Simulation summary

When K6TlBr8 (P-31m) is calculated with r2SCAN+rVV10, the V/N is 35.0 Å³ per atom.

We ran r2SCAN on Ba2Ca2Zn (I4/mmm) and found that its V/N is 43.8 Å³ per atom.

When Rb4MgF6 (R-3c) is calculated with r2SCAN, the V/N is 18.8 Å³ per atom.

When Li8Ta2O9 (P-1) is calculated with r2SCAN, the V/N is 9.5 Å³ per atom.